Calculated properties

Q: What does vdW-DF-cx give for cubic Y2O3 (remark: doubtful: it includes the strain energy of another functional's geometry)?
A: The formation energy is -3.8 eV per atom.
Measurements on Y2O3 (Ia-3) find a formation enthalpy of -1905.3 kJ/mol (298 K).